optB88-vdW predicts that ordered Zr0.5Ti0.5C (Pmmn) has a volume of 11.6 Å3/atom. MACE-MPA-0 (machine-learned potential) predicts that TiSi2C3 (P3m1) has a volume of 10.5 Å3/atom.